Calculated properties

[DFT-r2SCAN] Sr3Ga2O6 [I4/mmm]: formation enthalpy = -2.65 eV per atom
[r2SCAN+rVV10 with HSE06 band edges] P6422 TaSi2(0001) on R-3m Sr2NI(0001) (remark: this method failed a lab check: a barrier's change between two metals on one substrate): Schottky barrier Φn = 0.538 eV, Schottky barrier Φp = 2.26 eV
[r2SCAN+rVV10 with HSE06 band edges] CaTiO3(010) on CdP2(100): VBM of CaTiO3 relative to CdP2 = -2.76 eV, CBM of CaTiO3 relative to CdP2 = -0.949 eV
[DFT-r2SCAN] a-Sc2O3/GaN (remark: a learned potential made the glass): insulator mass density ρ = 3.46 g/cm³, relative permittivity of the insulating film at optical frequencies = 4.00
[r2SCAN+rVV10 with HSE06 band edges] C2/c SrSiO3(100) on I-42m Cu2ZnGeS4(110), fit 2: VBM of SrSiO3 relative to Cu2ZnGeS4 = -1.98 eV, CBM of SrSiO3 relative to Cu2ZnGeS4 = 2.82 eV
[r2SCAN+rVV10] SrTiN2(001) grown on ZnTe(100): work of separation W_sep = 0.934 J m⁻², shortest interatomic distance across the interface = 1.95 Å, interfacial dipole energy = -2.36 eV
[r2SCAN+rVV10 with HSE06 band edges] R-3 NaBiO3(0001) on P63/mmc GaS(0001): VBM of NaBiO3 relative to GaS = -0.914 eV, CBM of NaBiO3 relative to GaS = -0.557 eV
[DFT-r2SCAN] CoTi gate electrode on a-Al2O3 (remark: a learned potential made the glass; this method failed a lab check: effective work function on HfO₂): effective workfunction Φ_eff = 3.83 eV
[r2SCAN+rVV10] body-centered cubic W(110) grown on TaRu(101): work of separation W_sep = 6.18 J m⁻², shortest interatomic distance across the interface = 2.72 Å, contact potential difference V_CPD = 0.279 eV
[HSE06 + spin-orbit coupling] InAlN (In content 31.25%)/AlN heterojunction, strained to Al0.0625Ga0.9375N (0001): CBM of AlN relative to In0.3125Al0.6875N = 1.64 eV, calculated band gap of In0.3125Al0.6875N = 2.90 eV, calculated band gap of AlN = 5.11 eV
[HSE06 with r2SCAN's spin-orbit shift] Mo0.25W0.75Te2/PbI2 heterobilayer: calculated band gap of PbI2 = 2.54 eV, calculated band gap of Mo0.25W0.75Te2 = 1.22 eV
[r2SCAN+rVV10] Cu(110) grown on La2Zr2O7(110) (remark: this method failed a lab check: work of separation): work of separation W_sep = 0.921 J m⁻²
[r2SCAN+rVV10] Zr(10-11) grown on BaSb2O6(10-11) (remark: this method failed a lab check: work of separation): work of separation W_sep = 4.64 J m⁻²
[r2SCAN+rVV10] I-4 Ni3P(110) on I-42m Cu2ZnGeS4(110): shortest interatomic distance across the interface = 2.16 Å, interfacial dipole energy = 0.0117 eV
[r2SCAN+rVV10] Dy(10-10) grown on ZnSe(100): shortest interatomic distance across the interface = 2.81 Å, interfacial dipole energy = -2.39 eV
[r2SCAN+rVV10 with HSE06 band edges] Ag(110) on top of La2O2Te(103) (remark: this method failed a lab check: a barrier's change between two metals on one substrate): Schottky barrier Φn = 1.18 eV, Schottky barrier Φp = 1.43 eV
[r2SCAN+rVV10 with HSE06 band edges] monolayer ZrS2 on W(110) (remark: the sheet didn't stay whole; this method failed a lab check: a barrier's change between two contacts, against spectra): Schottky barrier Φn = 0.571 eV, Schottky barrier Φp = 1.42 eV
[DFT-r2SCAN] Ti8C5 [R-3m]: first-step mass gain due to Ni uptake = 5.3 %
[r2SCAN+rVV10] Zn(0001)/MoN(10−10): work of separation W_sep = 1.16 J m⁻², work of adhesion (limited to the metal's work of cohesion) = 1.15 J m⁻², interfacial spacing d = 1.70 Å
[r2SCAN+rVV10 with HSE06 band edges] rhombohedral CuAlO2(01-12) on MgO(100): VBM of CuAlO2 relative to MgO = 2.24 eV, CBM of CuAlO2 relative to MgO = -0.960 eV
[DFT-r2SCAN] PrNi2Ge2 [I4/mmm], (105) surface, ISPIN = 1: E_vac − EF = 3.70 eV
[r2SCAN+rVV10] Ti2AlC(0001) grown on hexagonal C(0001): work of separation W_sep = 2.36 J m⁻², shortest interatomic distance across the interface = 2.20 Å, contact potential difference V_CPD = 0.513 eV
[r2SCAN+rVV10] polar orthorhombic ZrO2(100) grown on Ge2Sb2Te5(0001): work of separation W_sep = 0.298 J m⁻², shortest interatomic distance across the interface = 3.08 Å, interfacial dipole energy = 0.315 eV
[r2SCAN+rVV10] CaMg2Sb2(0001) grown on BaZrO3(110): work of separation W_sep = 1.04 J m⁻², shortest interatomic distance across the interface = 1.93 Å, interfacial dipole energy = 0.876 eV